[r²SCAN] Ra₂IBr₇ (P1) (remark: doubtful: the cell and its end members may not have kept one structure): ΔH_mix relative to RaI₄ (P1̄) and RaBr₄ (P1̄) = -33.08 meV atom⁻¹
[SCAN+rVV10] RaI₂Br₂ (P1) (remark: doubtful: it includes the strain energy of another functional's geometry): ΔH_mix relative to RaI₄ (P1̄) and RaBr₄ (P1̄) = -10.16 meV atom⁻¹
[r²SCAN] RaI₃Br (P1) (remark: doubtful: the cell and its end members may not have kept one structure): ΔH_mix relative to RaI₄ (P1̄) and RaBr₄ (P1̄) = -21.94 meV atom⁻¹